When Mg2Bi3SbO12 (space group Cmm2) is calculated with PBEsol, the V/N is 12 Å³ per atom.
We ran PBEsol on ilmenite-type zinc metastannate and found that its static dielectric constant κ is 14.
When the neutral Cu self-interstitial in Pt2CuAl6 (space group P-3m1) (supercell size: 36 atoms) is calculated with AM05 (remark: doubtful), the average DOS within approximately ±0.4 eV of the Fermi level is 0.308 states/eV per atom.
When a neutral missing O atom in Cu2O (cuprous oxide) (space group Pn-3m) (Cu-rich case, periodic cell with 24 atoms) is calculated with PBE (remark: doubtful), the defect formation enthalpy ΔH_f is 1.0 eV.